Calculated properties

[HSE06+D3(BJ)] CdSb2Se4 [C2/m, #12], substitutional hafnium impurity at the antimony site, site fraction 1/12: calculated largest energy gap near the Fermi level = 0.859 eV, calculated energy of the lowest unoccupied state relative to the highest occupied state = 0.000 eV
[PBEsol] Ca3InO [Pm-3m, #221], substitutional hafnium impurity at the calcium site, site fraction 1/21: substitutional energy = 0.69 eV
[r²SCAN+D3(BJ)-ATM] ZrVO4 [P2/c, #13]: largest local magnetic moment (spin contribution) = 0.828 μ_B
[LDA] MnCoAl12 [Amm2, #38], neutral vacant aluminum site (next to 10 Al and 1 Mn), 42-site supercell, all Δμ = 0 relative to the elemental phases (remark: doubtful: it includes the strain energy of another functional's geometry): E_form = 0.57 eV
[HSE06+D3(BJ)] ThNI [P4/nmm], sheet, 3 layers: electron affinity χ = 2.77 eV
[rVV10] Zr2TiSnTe8 [P2/m, #10], substitutional arsenic impurity at the tellurium site (next to 1 Sn, 1 Ti and 1 Zr), site fraction 1/16: substitutional energy = 0.84 eV
[r2SCAN] Ti5V3N2 [I4/mmm, #139]: compression modulus = 193 GPa
[PBEsol] VCr2Pd [Ama2]: average volume per atom = 12.6 A^3/atom